{"formula": "Zr6NO", "sg": "R-3", "case": "Va_Zr⁰, 32-atom cell, from the pure elements", "xc": "SevenNet-l3i5 (machine-learned potential)", "formation enthalpy [eV]": 1.63}
{"formula": "Hf2WTiC4", "sg": "R3m", "case": "neutral Ti-on-W antisite, 32-atom cell, from the pure elements", "xc": "HSE06", "remark": "doubtful: it includes the strain energy of another functional's geometry", "formation enthalpy [eV]": -2.36}
{"formula": "BaCuAs", "sg": "P63/mmc", "case": "Va_Ba⁰, 24-atom cell, from the pure elements", "xc": "GGA-PBEsol", "remark": "doubtful", "formation enthalpy [eV]": 3.61}
{"formula": "Hf2Sn2S3Se5", "sg": "P3m1", "case": "Hf_i⁰, 36-atom cell, from the pure elements", "xc": "PET-OMAD-S+D3(BJ) (machine-learned potential)", "formation enthalpy [eV]": -2.96}
{"formula": "La3YGa4", "sg": "P4/mmm", "case": "Va_La⁰ (14-fold site), 32-atom cell, from the pure elements", "xc": "HSE06", "remark": "doubtful: it includes the strain energy of another functional's geometry", "formation enthalpy [eV]": 2.63}
{"formula": "Ca3Zn8In3", "sg": "C2/m", "case": "Va_In⁰ (8-fold site), 28-atom cell, from the pure elements", "xc": "SevenNet-l3i5 (machine-learned potential)", "formation enthalpy [eV]": 0.82}
{"formula": "Ti2ZnAl3", "sg": "P63/mmc", "case": "neutral Ti vacancy, 36-atom cell, from the pure elements", "xc": "MACE-MPA-0 (machine-learned potential)", "formation enthalpy [eV]": 2.31}
{"formula": "InAlO2", "sg": "R-3m", "case": "Va_In⁰, 28-atom cell, from the pure elements", "xc": "GGA-PBEsol", "formation enthalpy [eV]": 2.62}
{"formula": "Pt5AgZn6", "sg": "Cmmm", "case": "neutral Pt vacancy (site 3 of 3), 36-atom cell, from the pure elements", "xc": "PET-MAD-S 1.6 (machine-learned potential)", "formation enthalpy [eV]": 1.42}
{"formula": "MgPt2Ga", "sg": "P63/mmc", "case": "Va_Mg⁰, 32-atom cell, from the pure elements", "xc": "HSE06", "remark": "doubtful: it includes the strain energy of another functional's geometry", "formation enthalpy [eV]": 3.26}
{"formula": "SrCo2GeP", "sg": "I4mm", "case": "P_Co⁰, 25-atom cell, from the pure elements", "xc": "HSE06", "remark": "doubtful: it includes the strain energy of another functional's geometry", "formation enthalpy [eV]": 1.64}
{"formula": "Mn2Ga2Ge", "sg": "P-3m1", "case": "neutral Ge-on-Mn antisite, 30-atom cell, from the pure elements", "xc": "GGA-PBEsol", "formation enthalpy [eV]": 0.63}